Crystal; Theory; Remark; Result
In0.625Al0.375As0.375P0.625/In0.1875Ga0.8125As0.75P0.25 grown on GaAs(001); HSE06 + SOC; -; "conduction band offset (second layer relative to the first layer) -0.245 eV; valence band offset (first layer relative to the second layer) -0.279 eV; calculated energy gap of the first layer 1.84 eV; calculated energy gap of the second layer 1.31 eV"
K0.5Ag0.5NbO3/KNbO3 grown on SrTiO3(001); a dielectric-dependent hybrid + SOC; this method failed a lab check: barrier for electrons; conduction band offset (second layer relative to the first layer) -0.120 eV
KTa0.25Sb0.75O3/KTa0.5Sb0.5O3 grown on KTa0.75Sb0.25O3(001); a dielectric-dependent hybrid + SOC; this method failed a lab check: barrier for electrons; conduction band offset (second layer relative to the first layer) 1.90 eV
In0.5Ga0.5P/In0.5Al0.125Ga0.375As0.625P0.375 on GaAs(001); HSE06 + SOC; -; "conduction band offset (second layer relative to the first layer) -0.232 eV; valence band offset (first layer relative to the second layer) -0.373 eV; calculated energy gap of the first layer 1.94 eV; calculated energy gap of the second layer 1.34 eV"